Computed values

r2SCAN run on CaNi₂Ga (P6₃/mmc), in the LaNi₂Ga lattice finished: density of states within about 0.2 eV of the Fermi energy = 0.620 states/eV per atom
HSE06 run on rutile-type RuO₂ finished: density of states within about 0.2 eV of the Fermi energy = 0.182 states/eV per atom